Simulation summary

Compound	Symmetry	Case	Theory	Remark	Result
MeOH adsorbed on α-quartz SiO2(10-10) with 7.6 vicinal silanols per nm²	-	coverage 0.76 per nm², intact	ωB97M-V//r2SCAN+rVV10	the same calculation in r2SCAN+rVV10 missed its lab check	adsorption energy (negative if bound) -0.67 eV
a free-standing (111) film of 6 cation layers cut from polar orthorhombic (Pca21) Hf0.5Zr0.5O2	-	polar axis c, Hf and Zr in alternate planes, 1×2 cell, with 2 × (OH⁻ added on the positive face and H⁺ added on the negative face), doped with 1 Si for Hf per 91 Å² cell, dopants in the outermost cation layer at the polarization's positive face	LDA on r2SCAN+rVV10 geometries	not checked against measurements; includes a lasting rearrangement of the host; sensitive to the arrangement of H	change on doping in the vacuum-level step (polarization's positive face minus polarization's negative face) -0.07 eV
4H-SiC	-	P-vacancy pair (P_C–V_C), 4H, q = +1, Cs symmetry	HSE06 at r2SCAN's lattice	-	mean distance from P to 3 Si neighbours (for the defect's P) 2.173 Å
GaP	F-43m	interstitial Na at the coherent twin boundary on (111), a rotation twin, charge +1	HSE06 on r2SCAN geometries (VASP)	not checked against measurements; uncertain by about 0.005 eV from the potential step across the fault	segregation energy (on the lowest site in the fault, negative if bound, from the side of the polar fault on which the guest's energy is lower) -0.542 eV
α-quartz GeO2	P3121	P on Ge's site next to a vacancy of Ge, charge -1, C1 symmetry, local vibrational mode: the 2nd highest of 6 found about its light atoms, mainly a stretch of O-P	DFT-r2SCAN	its lab check passed, but had no case like this; further local modes may be missing; may lie within the host's longitudinal optical band	harmonic wavenumber 1003 cm-1
In_P near the Al2O3/InP(001) interface with In termination of the InP	-	4.7 Å into the InP from interface 2, the lower cation-terminated (001) face of InP against Al2O3, at a site bonded to 4 In	DFT-HSE06	one site in one model; a metastable level; includes a wider rearrangement of the stack; not converged with the cell's size; this method missed its lab check	transition level above valence band of InP (+3/+1) 0.48 eV
transfer of one hydrogen atom from SiH4* to the surface, leaving SiH3*, on CoSi(100) (Co/Si-terminated, 3.4 preadsorbed CO/nm²)	-	1.17 nm² surface supercell	harmonic transition-state theory on optB88-vdW//rev-vdW-DF2	the same calculation in rev-vdW-DF2 missed its lab check on clean surfaces' barriers	log10 of the backward rate constant in s⁻¹ (300 °C, per site at unit coverages) 9.8; log10 of the reaction probability per collision from the gas (300 °C, if the layer doesn't block it) 0.0
Al2O3/GaN(0001) interface with a nearby oxygen vacancy	-	N-face (000-1) GaN/a-Al2O3 interface 2, 1.1 Å into the Al2O3	DFT-HSE06	one site in one model; the glass itself may hold the carrier; the defect moves or rebonds away from this site; a lower structure may be missing; this method missed its lab check	transition level above valence band of GaN (+2/0) 3.08 eV